Fe substituting for V in Y2V2O7 [Fd-3m] (1 in 8) was studied in HSE06, where its total spin moment ms of the cell equals 11 μ_B and its maximum local spin moment equals 4.115 μ_B.
Within r²SCAN, WV2IrO8 [Imm2] (remark: doubtful) is found to have an isotropic shear modulus μ (Hill approximation) of 99.54 GPa, an isotropic Young's modulus in the Voigt–Reuss–Hill (VRH) scheme of 263.4 GPa, a Poisson's ratio νH in the Hill approximation of 0.323, a polycrystalline P-wave velocity of 6.915 km/s, a transverse sound velocity vt of the polycrystalline aggregate of 3.537 km/s and a Debye temperature ΘD from the average sound velocity of 538.1 K.
Within r²SCAN, Cd5S4Te2Zn [P3m1] is found to have a calculated largest energy gap near the Fermi level of 0.252 eV and a calculated HOMO-LUMO gap of 0.252 eV.
Cl6KV [F-43m] was studied in LDA (remark: doubtful: it includes the strain energy of another functional's geometry), where its heat of formation equals -1.44 eV atom⁻¹.
A neutral Mg vacancy (5-fold site) in CaMg4Rh [Pmma] (24-atom cell) was studied in r²SCAN, where its greatest distance moved by any host atom equals 0.141 angstrom.
Within r²SCAN, GaGeO3 [P-31m] is found to have a cell length a of 4.969 angstrom and a c of 5.851 angstrom.
Within PET-OMat-S (machine-learned potential), Al4Cu2Ni3Pt [P3m1] (remark: without LO-TO splitting) is found to have an ω_max(Γ) of 378 cm-1.
Within SevenNet-l3i5 (machine-learned potential), As2NiPdY2 [Pmc21] is found to have a volume per atom of 19.5 Å^3/atom.
Within vdW-DF3-opt1, a neutral Pd-site vacancy (site 1 of 4) in Al2BiPd9 [P4/mmm] (48-atom supercell, elemental reference states) (remark: doubtful: it includes the strain energy of another functional's geometry) is found to have a defect formation enthalpy ΔHf of 0.78 eV.
Within MS-B86bl, Pd replacing Cu in CuInMgPt [F-43m] (1/8 substitution) (remark: doubtful: it includes the strain energy of another functional's geometry) is found to have an energy of substitution of -1.05 eV.
Ag12AuSn3 [Amm2] was studied in LDA, where its density of states within about 0.4 eV of the Fermi energy equals 0.291 states/eV per atom.
Within PBEsol, the (100) surface of MgSc2Au2 [P4/mbm] (19.1 Å film) (remark: doubtful: the cells may differ in a second way, such as a distortion that only some of them made, so their differences needn't come from the stated change) is found to have a density of states within about 0.2 eV of the Fermi energy of 0.749 states/eV per atom.
Within TPSS, B4Ni6PdPt [Amm2] is found to have a density of states within about 0.4 eV of the Fermi energy of 0.600 states/eV per atom.
A (0001)-oriented film of Ti3W4 (~13 Å slab cut parallel to {111} of the cubic parent structure, with Ta occupying the outermost W sites) was studied in PBEsol, where its ⟨dNN⟩ equals 2.660 angstrom, its height difference Δz between the highest and lowest atoms equals 11.55 angstrom and its nearest-neighbour separation between a substitutional atom and the host film equals 2.600 angstrom.
Within PBEsol, a CuMg6Zn(100) slab [I4/mmm] (d_slab = 8.8 Å) (remark: doubtful) is found to have a density of states within about 0.2 eV of the Fermi energy of 0.428 states/eV per atom.
A neutral Sn-site vacancy (next to 4 Au and 2 Cu) in Au2Cu3InSn6 [Cm] (36-atom supercell, elemental reference states) was studied in SevenNet-0 (machine-learned potential), where its defect formation enthalpy ΔHf equals 0.56 eV.